Simulation summary

Compound & Case & Functional & Remark & Result \\
\hline
scission of surface-bound SiFCH3 into surface-bound CH3 and SiF on Ru(0001) & - & RPBE//rev-vdW-DF2 & not checked against measurements & reaction energy (each species adsorbed separately) -0.16 eV \\
clean Mo(110) surface & etch step CH3F(g) → CH3 (on 3 Mo) + F (on 3 Mo) (CH3F breaking its C-F bond), 1.12 nm² cell & RPBE//r2SCAN+rVV10 & not checked against measurements & reaction energy (from the separated reactants to the product) -1.76 eV \\